Al(CH3)2Cl* on Al/Sc-terminated Al3Sc(111) precovered with 7.7 Br*/nm², supercell area of 1.16 nm² by rev-vdW-DF2 => Al-C bond length within the adsorbate 1.96 Å, Al-Cl bond length within the adsorbate 2.15 Å
Al(CH3)2 on γ-TiAl(110), Al-terminated, precovered with Br (7.3 nm⁻²), supercell area of 1.37 nm² by rev-vdW-DF2 (remark: the surface itself rearranges; the layer rearranges into a lower form than its reference; the layer has a lower arrangement that the search missed; may include a further rebuilding of the surface) => Al-C bond length within the adsorbate 1.95 Å, C-H bond length within the adsorbate 1.10 Å
Al(CH3)3 adsorbed on an aluminum-terminated Al3Ti(110) slab precovered with 10.0 chlorine atoms per nm², supercell area of 1.4 nm² by rev-vdW-DF2 (remark: the surface itself rearranges; the layer has a lower arrangement that the search missed; may include a further rebuilding of the surface) => Al-C bond length within the adsorbate 1.98 Å